crystal, space group, system, method, surface formation energy [J/m^2]
SnCs2O3(1 0 0) surface, #63, -, DFT (r2SCAN), 0.33
ReAu11Bi6Sb12Te6, P-3, (0001) surface, DFT (r2SCAN), 0.51